Computed values

Within DFT (r2SCAN), Sr2Mg2Mn2Sn3 in I4mm is found to have a site magnetic moment (max.) of 4.24 μ_B, a magnetisation μ0M of 0.00 T, an unsigned degree of spin polarisation at EF of 0.0 % and a magnetic energy difference ΔE = E_other − EFM (lowest-energy other order) of -179 meV per magnetic atom.